First-principles data

| compound | symmetry | case | theory | remark | formation energy E_f [eV] |
|---|---|---|---|---|---|
| Hf₃Rh₂Al₃ intermetallic | P-62m | neutral H interstitial defect, 24-atom supercell, elemental reference states | r2SCAN+D3(BJ)+SOC | doubtful: it includes the strain energy of another functional's geometry | -0.1 |
| MgPb₇Se₈ (magnesium lead selenide) | P-1 | neutral Se monovacancy (site 2 of 4), 32-atom supercell, elemental reference states | r2SCAN+rVV10 | doubtful: it includes the strain energy of another functional's geometry | 2.7 |
| CaPtN (calcium platinum nitride) | P4₂/mmc | neutral N self-interstitial, 24-atom supercell, elemental reference states | r²SCAN | doubtful | 2.1 |
| SeTe₅Zn₆ | Pm | neutral Te monovacancy (site 4 of 5), 24-atom supercell, elemental reference states | LDA | doubtful: it includes the strain energy of another functional's geometry | 3.7 |
| KCr₅Se₈ (potassium chromium selenide) | C2/m | neutral Se monovacancy (site 4 of 4), 28-atom supercell, elemental reference states | r²SCAN | - | 2.5 |
| LaMn₂Rh₃ intermetallic | P6/mmm | neutral La antisite on the Mn site, 36-atom supercell, elemental reference states | r²SCAN | - | 0.5 |
| LaPd₄Ag₂ intermetallic | I4/mmm | neutral La monovacancy, 28-atom supercell, elemental reference states | GGA-PBEsol | - | 5.3 |
| TaNbC (tantalum niobium carbide) | P3m1 | neutral C monovacancy, 27-atom supercell, elemental reference states | r²SCAN | - | 3.2 |
| Ge₃Si₆Sn | Imm2 | neutral Si monovacancy (site 6 of 6), 30-atom supercell, elemental reference states | GGA-PBEsol | doubtful: a label or description may not fit the structure that was computed | 1.0 |
| GaGeSb | P-3m1 | neutral Sb-on-Ge antisite, 24-atom cell, from the pure elements | SevenNet-l3i5 (machine-learned potential) | - | 0.6 |
| Sr₂Mg₅In₃ intermetallic | P-4m2 | neutral In antisite on the Mg site (site 4 of 4), 30-atom supercell, elemental reference states | r²SCAN | - | -0.9 |
| Hf₂NbTe₆ (hafnium niobium telluride) | - | neutral Te monovacancy (next to 1 Hf and 2 Nb) in a sheet, 27-atom supercell, elemental reference states | PET-MAD-S 1.6 (machine-learned potential) | - | 1.7 |
| HfTi5Ga6 | Immm | neutral Ga vacancy (next to 4 Ga, 2 Hf and 6 Ti), 36-atom cell, from the pure elements | GGA-PBEsol | - | 2.4 |
| Nb₄WCr₃N₄ (niobium tungsten chromium nitride) | Amm2 | neutral Nb monovacancy (site 2 of 3), 24-atom supercell, elemental reference states | GGA-PBEsol | - | 3.3 |
| cubic F₆Rb₂Ti | - | neutral O interstitial defect, 36-atom supercell, elemental reference states | r²SCAN | - | 2.6 |
| Zr₂Cu₂Ga₃ intermetallic | P2₁/m | neutral Ga self-interstitial, 28-atom supercell, elemental reference states | SOGGA | doubtful: it includes the strain energy of another functional's geometry | 0.6 |
| TaW₈Mo₃ intermetallic | C2/m | neutral W antisite on the Mo site (next to 1 Mo and 7 W), 36-atom supercell, elemental reference states | r²SCAN | - | 0.0 |
| Hf₂ZnC (hafnium zinc carbide) | P2₁/m | neutral Hf self-interstitial, 32-atom supercell, elemental reference states | GGA-PBEsol | - | 2.4 |
| Y4SnPTe2 | P2/m | neutral P vacancy, 32-atom cell, from the pure elements | r2SCAN+SOC | doubtful: it includes the strain energy of another functional's geometry | 4.6 |
| Co₃PtCu₄ intermetallic | P2/m | neutral Cu antisite on the Pt site, 32-atom supercell, elemental reference states | r²SCAN | - | 0.4 |
| AsB₈N₃P₄ | Pmm2 | neutral B monovacancy (site 2 of 6), 64-atom supercell, elemental reference states | LDA | doubtful: it includes the strain energy of another functional's geometry | 2.2 |
| SnGeSi2O8 | P-4 | neutral Sn vacancy, 48-atom cell, from the pure elements | WC | doubtful: it includes the strain energy of another functional's geometry | 8.3 |
| BaCu intermetallic | R-3m | neutral Cu monovacancy, Ba-rich case, periodic cell with 28 atoms | r²SCAN | - | 0.3 |
| LiBaInCl6 | P312 | neutral Cl interstitial, 27-atom cell, from the pure elements | MACE-MPA-0 (machine-learned potential) | - | 0.3 |